{"compound": "hexagonal Sc3In", "method": "r2SCAN meta-GGA", "ΔEf [eV/atom]": -0.36}
{"compound": "HfSi4C5", "space_group": "Cm", "method": "DFT (PBEsol)", "average volume per atom [Å^3/atom]": 11.2}
{"compound": "InAlWO6 (indium aluminum tungsten oxide)", "space_group": "P-31c", "system": "biaxial ε∥ = +1%, (0001) plane", "method": "DFT (PBEsol)", "remark": "without LO-TO splitting", "maximum zone-center phonon frequency (no LO-TO splitting) [1/cm]": 798}
{"compound": "IrPtRu2Ni4Si4", "space_group": "I4mm", "method": "DFT (PBEsol)", "remark": "doubtful: the cell and its end members may not have kept one structure", "enthalpy of mixing ΔH_mix from the P4mm end members PtRuNi2Si2 and IrRuNi2Si2 [meV atom⁻¹]": -1.453}
{"compound": "BaTiF6 (barium fluorotitanate)", "space_group": "Cmme", "method": "SCAN+rVV10", "ΔEf [eV/atom]": -3.91}
{"compound": "Rb2O", "space_group": "P63/mmc", "method": "HSE06 hybrid DFT", "remark": "doubtful: it includes the strain energy of another functional's geometry", "structural energy difference relative to the Fm-3m form [meV atom⁻¹]": 22.98}
{"compound": "HfTi4S4Se6", "space_group": "P3m1", "system": "uniaxial strain ∥ [1-100]: -3.6%, transverse dimensions constant", "method": "HSE06+D3(BJ)", "theoretical bandgap [eV]": 0.00}
{"compound": "Li3NbO4 (trilithium niobate)", "space_group": "I-42m", "method": "PET-OMat-S (machine-learned potential)", "bulk elastic modulus [GPa]": 59}
{"compound": "Ti2Sn", "space_group": "I4/mmm", "system": "on the lattice of Hf2Sn", "method": "DFT (PBEsol)", "mean NN distance [Å]": 3.005, "average distance from the Ti site to its 14 nearest neighbors [Å]": 3.223}
{"compound": "Sr2CuO2Cl", "space_group": "R-3m", "method": "DFT-LDA", "second-order elastic constant C33 [GPa]": 93.70, "second-order elastic constant C44 [GPa]": 18.26, "Hill-averaged Poisson ratio": 0.352, "aggregate compressional wave velocity VP [km/s]": 4.635, "S-wave velocity of the polycrystalline material [km/s]": 2.214, "Debye temperature from elastic constants [K]": 273.6}
{"compound": "TaSe2 (tantalum(IV) selenide)", "space_group": "R-3m", "system": "uniaxial strain ∥ [11-20]: -2.25%, transverse dimensions constant", "method": "r²SCAN+D3(BJ)", "mean NN distance [Å]": 2.580, "shortest bond length from Se to its first coordination sphere [Å]": 2.580, "d_max from Se to its first coordination shell [Å]": 2.589}
{"compound": "MgCd3SeTe3", "space_group": "C2", "system": "with the lattice vectors of MgMn3SeTe3", "method": "DFT (PBEsol)", "mean NN distance [Å]": 2.604, "average distance from the Cd site to its 4 nearest neighbors [Å]": 2.662}